We ran r2SCAN+rVV10 with HSE06 band edges on the point defect S_{Cl} in hexagonal actinium chloride (AcCl3) (P63/m, #176) and found that its ZPL (e⁻ capture at q = 0) is 3.82 eV, its relaxation energy for electron capture in charge state 0 is 0.98 eV, its average phonon energy ⟨ħω⟩ for electron trapping at a defect of charge 0 is 18 meV, its lower bound on the Huang–Rhys factor S for electron capture in charge state 0 is 52.8, its classical activation energy for non-radiative electron capture by a centre of charge 0 is 2.07 eV and its emission maximum assuming radiative electron capture by a center of charge 0 is 2.84 eV.

When the point defect In_{Nb} in B-niobium pentoxide is calculated with r2SCAN with HSE06 band edges (remark: further charges may be stable), the ZPL (e⁻ capture at q = -1) is 2.95 eV, the relaxation energy for electron capture in charge state -1 is 1.34 eV, the average phonon energy ⟨ħω⟩ for electron trapping at a defect of charge -1 is 54 meV, the lower bound on the Huang–Rhys factor S for electron capture in charge state -1 is 24.9, the classical activation energy for non-radiative electron capture by a centre of charge -1 is 0.49 eV and the emission maximum assuming radiative electron capture by a center of charge -1 is 1.62 eV.

We ran r2SCAN with HSE06 band edges on the point defect Vac_{N} in tetragonal cadmium germanium nitride (CdGeN2) (I-42d, #122) and found that its ZPL (e⁻ capture at q = +2) is 1.51 eV, its relaxation energy for electron capture in charge state +2 is 0.50 eV, its average phonon energy ⟨ħω⟩ for electron trapping at a defect of charge +2 is 38 meV, its lower bound on the Huang–Rhys factor S for electron capture in charge state +2 is 13.0, its classical activation energy for non-radiative electron capture by a centre of charge +2 is 0.52 eV and its emission maximum assuming radiative electron capture by a center of charge +2 is 1.02 eV.

We ran r2SCAN with HSE06 band edges on the point defect Tl_{Pb} in monoclinic O7PbTi3 (P21/m, #11) and found that its ZPL (e⁻ capture at q = 0) is 2.15 eV, its relaxation energy for electron capture in charge state 0 is 0.99 eV, its average phonon energy ⟨ħω⟩ for electron trapping at a defect of charge 0 is 52 meV, its lower bound on the Huang–Rhys factor S for electron capture in charge state 0 is 18.9, its classical activation energy for non-radiative electron capture by a centre of charge 0 is 0.34 eV and its emission maximum assuming radiative electron capture by a center of charge 0 is 1.16 eV.